Simulation summary

LiGeIrO4 (P4122), (101) surface | r2SCAN meta-GGA (remark: may be polar) | surface energy γ 1.34 J m⁻²
cobalt nickel silicide (CoNiSi4) (P4/mmm), (100) surface plane, spin-paired calculation | r2SCAN meta-GGA | surface energy γ 1.75 J m⁻²
(100) Hf2O3(OH)2 surface (P2_1/c) | r2SCAN meta-GGA | surface energy γ 0.23 J m⁻²
(100) intermetallic ThV26 surface (Im-3m) | r2SCAN meta-GGA | surface energy γ 2.26 J m⁻²
(001) anti-K2NiF4-type Ca4P2O surface | r2SCAN+rVV10 | surface energy γ 0.81 J m⁻²
Zr11NbSn6 (P-31m), (11-20) surface | r2SCAN meta-GGA | surface energy γ 1.61 J m⁻²
barium lanthanum aluminum oxide (BaLaAlO4) (P2_12_12_1), (001) surface plane | r2SCAN meta-GGA | surface energy γ 1.09 J m⁻²
(11-21) alpha-Na2S2 surface (P-62m) | r2SCAN+rVV10 (remark: may be polar) | surface energy γ 0.53 J m⁻²
(211) Sr3Lu2Si3O12 surface (Ia-3d) | r2SCAN meta-GGA (remark: may be polar) | surface energy γ 1.82 J m⁻²
magnesium aluminum telluride (MgAl2Te4) (I-42m), (114) surface plane | r2SCAN+rVV10 (remark: perhaps lowered by a distortion) | surface energy γ 0.52 J m⁻²
zirconium nitride (Zr9N10) (P6_3/mmc), (0001) surface plane | r2SCAN meta-GGA | surface energy γ 0.34 J m⁻²
actinium hafnium sulfide (Ac2HfS5) (Pnma), (101) surface plane | r2SCAN meta-GGA | surface energy γ 0.73 J m⁻²
titanium boride (TiB2) (I4_1/amd), (101) surface plane | r2SCAN meta-GGA | surface energy γ 3.87 J m⁻²
Sc2ZrN2 (P-3m1), (10-13) surface | r2SCAN+rVV10 | surface energy γ 1.77 J m⁻²
(10-16) Ti3AlB4N2 surface (P6_3/mmc) | r2SCAN meta-GGA | surface energy γ 2.91 J m⁻²
gallium aluminum selenide (GaAlSe3) (Pnma), (100) surface plane | r2SCAN+rVV10 | surface energy γ 0.28 J m⁻²
(10-1) Zn2GaPN4 surface (Pm) | r2SCAN meta-GGA | surface energy γ 1.62 J m⁻²
Cu5ZnSe4 (P-4), (201) surface | r2SCAN meta-GGA | surface energy γ 0.41 J m⁻²
rubidium gold chloride (RbAuCl4) (C2/c), (11-1) surface plane | r2SCAN+rVV10 | surface energy γ 0.23 J m⁻²
titanium rhenium oxide (Ti5Re2O14) (P2_1/c), (010) surface plane | r2SCAN meta-GGA | surface energy γ 1.24 J m⁻²
thallium bismuth selenide (Tl3BiSe3) (R3m), (01-12) surface plane | r2SCAN meta-GGA | surface energy γ 0.18 J m⁻²
cesium lanthanum yttrium telluride (CsLa2Y2Te5) (R-3m), (0001) surface plane, different surface termination | r2SCAN+rVV10 | surface energy γ 0.59 J m⁻²
Mn2CrSbO6 (P21), (100) surface | r2SCAN+U | surface energy γ 1.19 J m⁻²
(100) GaAlGeO5 surface (P2_1/c) | r2SCAN meta-GGA | surface energy γ 1.13 J m⁻²